DFT results

Crystal; Space group; Case; Theory; Result
bismuth antimonide (BiSb); Fm3̄m; -; G0W0 from r2SCAN; "lifetime of electrons at 2 eV by G0W0 10.5 fs; inelastic mean free path of electrons at 2 eV by G0W0 20.0 nm; inelastic mean free path of electrons at 5 eV by G0W0 3.1 nm; lifetime of holes at 2 eV by G0W0 7.5 fs; inelastic mean free path of holes at 2 eV by G0W0 8.9 nm"
WTaN₂; P6̄m2; start: r²SCAN; G0W0 from r2SCAN; "lifetime of electrons at 2 eV by G0W0 5.3 fs; inelastic mean free path of electrons at 2 eV by G0W0 2.3 nm; lifetime of holes at 2 eV by G0W0 16.9 fs; inelastic mean free path of holes at 2 eV by G0W0 6.1 nm; inelastic mean free path of electrons at 5 eV by G0W0 0.7 nm"
tetragonal pentatantalum trisilicide; -; start: r²SCAN; G0W0 from r2SCAN; "lifetime of electrons at 2 eV by G0W0 10.1 fs; inelastic mean free path of electrons at 2 eV by G0W0 2.9 nm; lifetime of holes at 2 eV by G0W0 15.1 fs; inelastic mean free path of holes at 2 eV by G0W0 2.8 nm; inelastic mean free path of electrons at 5 eV by G0W0 0.7 nm"
BiY₂Te; R3̄m; start: r²SCAN; G0W0 from r2SCAN; "lifetime of electrons at 2 eV by G0W0 4.1 fs; inelastic mean free path of electrons at 2 eV by G0W0 1.7 nm; lifetime of holes at 2 eV by G0W0 16.6 fs; inelastic mean free path of holes at 2 eV by G0W0 6.2 nm; inelastic mean free path of electrons at 5 eV by G0W0 1.0 nm"
AgCd3; I4/mmm; -; G0W0 from r2SCAN; "lifetime of electrons at 2 eV by G0W0 12.5 fs; inelastic mean free path of electrons at 2 eV by G0W0 22.5 nm; inelastic mean free path of electrons at 5 eV by G0W0 5.3 nm; lifetime of holes at 2 eV by G0W0 10.8 fs; inelastic mean free path of holes at 2 eV by G0W0 14.5 nm"
Al₃LiH; P4/nmm; -; G0W0 from r2SCAN; "lifetime of electrons at 2 eV by G0W0 9.2 fs; inelastic mean free path of electrons at 2 eV by G0W0 10.9 nm; inelastic mean free path of electrons at 5 eV by G0W0 2.7 nm; lifetime of holes at 2 eV by G0W0 9.3 fs; inelastic mean free path of holes at 2 eV by G0W0 10.1 nm"
PtSi2; Fm-3m; -; G0W0 from r2SCAN; "lifetime of electrons at 2 eV by G0W0 10.4 fs; inelastic mean free path of electrons at 2 eV by G0W0 7.5 nm; inelastic mean free path of electrons at 5 eV by G0W0 2.8 nm; lifetime of holes at 2 eV by G0W0 14.3 fs; inelastic mean free path of holes at 2 eV by G0W0 12.4 nm"
SnCu₂Li; Fm3̄m; -; G0W0 from r2SCAN; "lifetime of electrons at 2 eV by G0W0 23.4 fs; inelastic mean free path of electrons at 2 eV by G0W0 20.8 nm; inelastic mean free path of electrons at 5 eV by G0W0 4.1 nm; lifetime of holes at 2 eV by G0W0 12.5 fs; inelastic mean free path of holes at 2 eV by G0W0 6.5 nm"
HfZrN2; P63/mmc; -; G0W0 from r2SCAN; "lifetime of electrons at 2 eV by G0W0 12.2 fs; inelastic mean free path of electrons at 2 eV by G0W0 6.6 nm; inelastic mean free path of electrons at 5 eV by G0W0 0.8 nm; lifetime of holes at 2 eV by G0W0 5.1 fs; inelastic mean free path of holes at 2 eV by G0W0 3.4 nm"
η′-Sn₅Cu₆; -; -; G0W0 from r2SCAN; "lifetime of electrons at 2 eV by G0W0 13.9 fs; inelastic mean free path of electrons at 2 eV by G0W0 12.2 nm; inelastic mean free path of electrons at 5 eV by G0W0 2.4 nm; lifetime of holes at 2 eV by G0W0 15.6 fs; inelastic mean free path of holes at 2 eV by G0W0 7.6 nm"
indium monosulfide (InS); Fm3̄m; -; G0W0 from r2SCAN; "lifetime of electrons at 2 eV by G0W0 6.8 fs; inelastic mean free path of electrons at 2 eV by G0W0 5.4 nm; inelastic mean free path of electrons at 5 eV by G0W0 1.4 nm; lifetime of holes at 2 eV by G0W0 3.3 fs; inelastic mean free path of holes at 2 eV by G0W0 3.2 nm"
Al₄GaZn₃; R3̄m; -; G0W0 from r2SCAN; "lifetime of electrons at 2 eV by G0W0 13.6 fs; inelastic mean free path of electrons at 2 eV by G0W0 18.2 nm; inelastic mean free path of electrons at 5 eV by G0W0 4.2 nm; lifetime of holes at 2 eV by G0W0 13.0 fs; inelastic mean free path of holes at 2 eV by G0W0 16.9 nm"
AlMgB₄; Cmmm; -; G0W0 from r2SCAN; "lifetime of electrons at 2 eV by G0W0 11.6 fs; inelastic mean free path of electrons at 2 eV by G0W0 10.2 nm; inelastic mean free path of electrons at 5 eV by G0W0 2.5 nm; lifetime of holes at 2 eV by G0W0 13.7 fs; inelastic mean free path of holes at 2 eV by G0W0 9.3 nm"
Rh2H; R-3m; -; G0W0 from r2SCAN; "lifetime of electrons at 2 eV by G0W0 3.5 fs; inelastic mean free path of electrons at 2 eV by G0W0 3.5 nm; inelastic mean free path of electrons at 5 eV by G0W0 2.0 nm; lifetime of holes at 2 eV by G0W0 2.6 fs; inelastic mean free path of holes at 2 eV by G0W0 1.1 nm"
NbSc; Pm3̄m; -; G0W0 from r2SCAN; "lifetime of electrons at 2 eV by G0W0 3.8 fs; inelastic mean free path of electrons at 2 eV by G0W0 1.5 nm; inelastic mean free path of electrons at 5 eV by G0W0 0.4 nm; lifetime of holes at 2 eV by G0W0 2.5 fs; inelastic mean free path of holes at 2 eV by G0W0 0.7 nm"
Ti5Sn3; P63/mcm; start: r²SCAN; G0W0 from r2SCAN; "lifetime of electrons at 2 eV by G0W0 2.8 fs; inelastic mean free path of electrons at 2 eV by G0W0 0.3 nm; lifetime of holes at 2 eV by G0W0 4.5 fs; inelastic mean free path of holes at 2 eV by G0W0 1.0 nm; inelastic mean free path of electrons at 5 eV by G0W0 0.3 nm"